rMS-RPBEl gives NaLiHgSiSe4 in I-4 an average electron effective mass of 0.20 m0.

r2SCAN meta-GGA gives tetragonal Zn5S2Se2Te in I-4m2 an a of 4.006 angstrom, a unit-cell edge length c of 28.02 angstrom, a crystallographic density Dx of 4.995 g/cc and a nearest-neighbor distance averaged over all atoms of 2.425 angstrom.

PET-OMat-S (machine-learned potential) gives orthorhombic Sr2Ga3Ge in Pmm2 an average volume per atom of 25.9 Å³/atom.

HSE06 hybrid DFT predicts that orthorhombic Rh4GaAlSn2 in Pmmm (with the lattice vectors of Co4GaAlSn2) (remark: without LO-TO splitting) has a highest Γ-point phonon frequency of 353 cm-1.

HSE06 hybrid DFT predicts that Be2SSe in P-4m2 (+2% biaxial strain in the (100) plane, other dimensions held) has a calculated lowest direct bandgap of 3.680 eV.

r2SCAN meta-GGA predicts that CuGeF6 in P-1 (-0.5% biaxial strain in the (001) plane) has an average volume per atom of 11.6 Å³/atom.

MACE-MPA-0 (machine-learned potential) gives trigonal ScGaAl2N4 in P3m1 (-1.5% axial strain along [0001] at fixed cross-section) an E_strained − E_unstrained of 2.236 meV/atom and a stress along the uniaxial loading direction (positive for tension) of -4.059 GPa.

BEEF-vdW predicts that L12 CrPt3 in Pm-3m (-1.5% isotropic strain within the (001) plane) (remark: doubtful) has a mean Fermi speed of 2.773 10⁵ m/s.